Calculated properties

transition-state theory on rev-vdW-DF2//r²SCAN+rVV10 gives the reaction O-H* + Ru(PhEt)(Et-chd) → O-Ru(PhEt)(Et-chd·H)* (Ru(PhEt)(Et-chd) = (1-ethyl-1,4-cyclohexadiene)(ethylbenzene)ruthenium) at a full inhibitor layer of bis(dimethylamino)dimethylsilane (bound by SiMe2(NMe2)2 + H* → SiC4H12N* + C2H7N; 0.7 per nm²) on SiOCH, modeled as methylated amorphous SiO2 with 2.8 Si-CH3 and 1.4 OH per nm² (A = 1.45 nm², P = 10 Pa) (remark: not checked against measurements; one patch of a glass that a learned potential made; the slab may have a lower form; with estimated vibrations) an Arrhenius E_a of the reaction from the adsorbed state at 250 °C of 1.85 eV, a log k (base 10, k in s⁻¹) for the surface reaction from the adsorbed state at 250 °C of -5.2, a log10 of the back-reaction rate constant in s⁻¹ at 250 °C of 2.8 and a log₁₀ of the forward reaction rate per surface site (s⁻¹) at 250 °C, back reaction ignored of -15.0. transition-state theory on optB88-vdW//r²SCAN+rVV10 gives the reaction N-H* + Hf(NMe2)4 → N-Hf(NMe2)3* + HNMe2 (Hf(NMe2)4 = tetrakis(dimethylamido)hafnium) at a full inhibitor layer of butanal (bound by butanal → C4H8O*; 0.9 per nm²) on amorphous Si3N4 with 4.3×10¹⁴ cm⁻² NH2 and 4.3×10¹⁴ cm⁻² NH (A = 1.16 nm², P = 10 Pa) (remark: not checked against measurements; its edge-sharing tetrahedra may be unusually reactive; one patch of a glass that a learned potential made; the slab has a lower form; with estimated vibrations) an Arrhenius E_a of the reaction from the adsorbed state at 250 °C of 0.27 eV, a log k (base 10, k in s⁻¹) for the surface reaction from the adsorbed state at 250 °C of 10.5, a log10 of the back-reaction rate constant in s⁻¹ at 250 °C of 11.9 and a log10 γ (γ = reaction probability per collision) at 250 °C of -2.2. transition-state theory on HSE06-D3(BJ)//r²SCAN+rVV10 predicts that the reaction O-H* + Hf(NMe2)4 → O-Hf(NMe2)3* + HNMe2 (Hf(NMe2)4 = tetrakis(dimethylamido)hafnium) at a full inhibitor layer of pyrrole (bound by pyrrole + OH* → C4H4N* + H2O; 3.3 per nm²), less one molecule per cell, on amorphous HfO2 surface bearing 6.7 OH groups per nm² (A = 1.19 nm², P = 10 Pa) (remark: not checked against measurements; from a constrained structure, not a true saddle; one patch of a glass that a learned potential made; the top may be a constrained point on the way into the layer; with estimated vibrations) has an Arrhenius E_a of the reaction from the adsorbed state at 250 °C of 0.41 eV, a log k (base 10, k in s⁻¹) for the surface reaction from the adsorbed state at 250 °C of 3.6, a log10 of the back-reaction rate constant in s⁻¹ at 250 °C of -0.4 and a log10 γ (γ = reaction probability per collision) at 250 °C of -3.0. transition-state theory on r²SCAN+rVV10 predicts that the reaction C5H7O2* + H2O → Hacac + OH* at a full inhibitor layer of acetylacetone (enol) (bound by Hacac → C5H7O2* + ½ H2; 2.5 per nm²) on Ru (0001), bare (A = 1.57 nm², P = 10 Pa) (remark: this method missed its lab check on layers' densities and losses; a higher saddle may lie on the way) has an Arrhenius E_a of the reaction from the adsorbed state at 250 °C of 0.72 eV, a log10 of the frequency factor for reaction of the adsorbed molecule in s⁻¹ at 250 °C of 12.9, a log k (base 10, k in s⁻¹) for the surface reaction from the adsorbed state at 250 °C of 6.0, a log10 of the back-reaction rate constant in s⁻¹ at 250 °C of 8.7 and a log10 γ (γ = reaction probability per collision) at 250 °C of -8.1. transition-state theory on ωB97M-V//r²SCAN+rVV10 predicts that the reaction [C5H7O2]* + Ru(tmm)(CO)3 → [C5H7O2]Ru(tmm)(CO)2* + CO (Ru(tmm)(CO)3 = tricarbonyl(trimethylenemethane)ruthenium) at a full inhibitor layer of acetylacetone (enol) (bound by Hacac + OH* → C5H7O2* + H2O; 3.6 per nm²), less one molecule per cell, on amorphous Al2O3 with 7.2 OH per nm² (1.11 nm² cell, gas at 10 Pa) (remark: not checked against measurements; an unconfirmed saddle; one patch of a glass that a learned potential made; the slab has a lower form; with estimated vibrations) has an Arrhenius E_a of the reaction from the adsorbed state at 250 °C of 1.74 eV, a log k (base 10, k in s⁻¹) for the surface reaction from the adsorbed state at 250 °C of -4.8, a log10 of the back-reaction rate constant in s⁻¹ at 250 °C of 5.7 and a log10 γ (γ = reaction probability per collision) at 250 °C of -18.4.